| Crystal | System | Functional | Remark | Result |
|---|---|---|---|---|
| amorphous SiO2 with one OH group to six Si (modelled as Si36O75H6) | one Cl2 molecule, at one cell's bottleneck, centred 2.2 Å from the nearest atom of the undisturbed glass, closest contact Cl to H 2.75 Å | r²SCAN on r²SCAN+rVV10 geometries | not checked against measurements; the glass is a bond-switching model | permeation activation energy EP (maximum along the most favorable pathway through the glass, measured from the free gas) 1.09 eV; migration energy Em (deepest site to the peak of the lowest-barrier path across the glass) 1.29 eV |
| Si/Ti co-substituted Pca2₁ ZrO₂ (Si on 3.12% of cation sites, Ti on 3.12% of cation sites) | no applied stress, Zr₃₀SiTiO₆₄ quasirandom supercell (one configuration), homogeneous reversal via polar-spacer layer interchange | PBEsol | not checked against measurements; the polar phase is strongly distorted | polarization reversal barrier 2.8 meV per formula unit; energy offset of the reversed-polarization state from the starting state, without dopant migration -0.7 meV per formula unit; c-axis spontaneous polarization, half the polarization change on switching 37.7 μC/cm² |